Simulation summary

HSE06 run on low quartz (SiO2), complex of substitutional As on the Si site and substitutional B on the Si site, q = -1, S = 1/2, approximately C1 symmetry (remark: this charge is never the stable one) finished: sum of As atomic spin populations = 0.37 electrons, sum of B atomic spin populations = 0.00 electrons, sum of O atomic spin populations = 0.62 electrons, sum of Si atomic spin populations = 0.01 electrons
r2SCAN on HSE06 geometries run on diamond cubic Si (Fd-3m), interstitial As, charge 0, spin 1/2, about Cs symmetry finished: sum of As atomic spin populations = 0.40 electrons, sum of Si atomic spin populations = 0.60 electrons
HSE06 run on beta-Si3N4 (P63/m), As on N's site, charge -3, spin 1/2, on the N site with 3 Si at a mean 1.74 Å, about C1 symmetry (remark: this charge is never the stable one) finished: sum of As atomic spin populations = 0.24 electrons, sum of N atomic spin populations = 0.26 electrons, sum of Si atomic spin populations = 0.49 electrons
r2SCAN on HSE06 geometries run on ZB GaAs, As vacancy, charge state 0, total spin 1/2, point group approx. Cs (remark: this charge is never the stable one) finished: sum of As atomic spin populations = 0.35 electrons, sum of Ga atomic spin populations = 0.65 electrons
PBEsol on HSE06 geometries run on monoclinic ZrO2 (P21/c), substitutional As on the Zr site, q = 0, S = 1/2, approximately C1 symmetry (remark: this charge is never the stable one) finished: sum of As atomic spin populations = 0.31 electrons, sum of O atomic spin populations = 0.66 electrons, sum of Zr atomic spin populations = 0.04 electrons
r2SCAN on HSE06 geometries run on wurtzite ZnO (P63mc), As on O's site, charge +1, spin 1, about C1 symmetry finished: sum of As atomic spin populations = 1.02 electrons, sum of O atomic spin populations = 0.62 electrons, sum of Zn atomic spin populations = 0.36 electrons
DD-PBE0 on HSE06 geometries run on 4H-SiC (P63mc), complex of substitutional As on the Si site and a Si vacancy, polytype: 4H, charge: -2, electron spin: 1/2, sites: quasi-cubic Si + quasi-cubic Si, symmetry: ~C1 finished: sum of As atomic spin populations = 0.00 electrons, sum of C atomic spin populations = 0.95 electrons, sum of Si atomic spin populations = 0.05 electrons
DD-PBE0 on HSE06 geometries run on wurtzite GaN (P63mc), substitutional As on the N site, q = +1, S = 1/2, approximately C1 symmetry finished: sum of As atomic spin populations = 0.37 electrons, sum of Ga atomic spin populations = 0.11 electrons, sum of N atomic spin populations = 0.52 electrons
DD-PBE0 on HSE06 geometries run on monoclinic HfO2 (P21/c), As on Hf's site, charge -2, spin 1/2, about C1 symmetry (remark: this charge is never the stable one) finished: sum of As atomic spin populations = 0.61 electrons, sum of Hf atomic spin populations = 0.06 electrons, sum of O atomic spin populations = 0.33 electrons